First-principles data

Crystal & Symmetry & System & Functional & Remark & Result \\
\hline
Mo2Se3Te & R3m & neutral Se vacancy (site 3 of 3), 24-atom cell & r2SCAN+rVV10 & - & mean outward shift of the defect site's first shell of neighbours -0.028 Å; largest shift of a host atom 0.035 Å \\
CaPdIn & P31m & neutral interstitial H (H$_\text{i}$), 27 atoms per supercell, pure elements as reference & HSE06 & doubtful: it includes the strain energy of another functional's geometry & defect formation energy -0.1 eV \\
MoIrAl & - & (001) film, about 11 Å thick ({10-10} on the underlying hexagonal axes), with Ge for the outermost Al & PBEsol & - & density of states within about 0.2 eV of the Fermi level 0.502 states/eV per atom \\
La$_{2}$Zr$_{2}$O$_{5}$Te$_{2}$ & I4/mmm & - & HSE06 & - & calculated smallest direct gap 1.821 eV \\
FeIrGa & P$\bar{6}$2m & neutral interstitial O (O$_\text{i}$), calculated in a cell of 27 atoms & PBEsol & - & density of states within about 0.4 eV of the Fermi level 0.677 states/eV per atom; spin polarisation near the Fermi level -25.90 %; net spin moment of the cell 26.25 μB; largest spin moment on one atom 2.778 μB \\
trirutile Cr$_{2}$TeO$_{6}$(001) & - & 13.7-Å-thick slab & HSE06 & - & mean distance to the nearest neighbour 1.838 Å; distance between the film's outermost nuclei 13.44 Å \\
SrMg5Pd2 & Immm & (010) surface, 12.2 Å film & PBEsol & - & work function 3.3 eV \\
ZrPt$_{4}$Hg$_{4}$ & I4/mmm & - & r²SCAN & doubtful & energy of formation -0.1 eV/atom \\